TlNiScF6 in P312
functional: DD-RSH-CAM
calculated band gap: 8.63 eV

K<sub>2</sub>PbGe<sub>2</sub>Te<sub>4</sub> in C2/m
functional: HSE06 hybrid DFT
calculated band gap: 1.07 eV

Rh<sub>6</sub>PdCu in C2/m, +1.5% equibiaxial strain in (001)
functional: HISS
calculated band gap: 0.00 eV

PtPdAuGa in P4mm
functional: HSE06 hybrid DFT
calculated band gap: 0.00 eV